Computed values

TASK run on missing O atom near the interface of amorphous Al₂O₃ with amorphous InGa₃Zn₂O₈, a-InGa₃Zn₂O₈ side, 0.3 Å from interface 1, local coordination 1 Al + 1 Ga + 1 Zn (remark: one site in one model; a metastable level in HSE06; the glass itself may hold the carrier; includes a wider rearrangement of the stack; not converged with the cell's size; a lower structure may be missing; the same calculation in HSE06 missed its lab check) finished: transition level above valence band of amorphous InGa3Zn2O8 (+2/+1) = 2.38 eV
HSE06 run on V_O + 2 H near the a-HfO₂/a-InGa₃Zn₂O₈ interface, 1.0 Å from interface 1 on the amorphous HfO₂ side (remark: one site in one model; one charge is only metastable; the passivant doesn't stay bonded at the defect; includes a wider rearrangement of the stack; this method missed its lab check) finished: transition level above valence band of amorphous InGa3Zn2O8 (+4/+3) = 5.36 eV, transition level above valence band of amorphous InGa3Zn2O8 (+4/+2) = 3.11 eV